Pnma CaZrO3(010) on Fm-3m Au(100)
functional: r²SCAN+rVV10
remark: this method missed its lab check
zero-frequency relative permittivity of the film's bulk crystal in the out-of-plane direction: 49.4
bulk ε$_∞$ of the film material along the surface normal: 4.23